Calculations on KTP-type rubidium titanyl phosphate with r2SCAN+D4 yield a heat of formation of -2.88 eV per atom.
With vdW-DF-cx, we obtain for AuTeI (No. 14) a heat of formation of -0.07 eV per atom.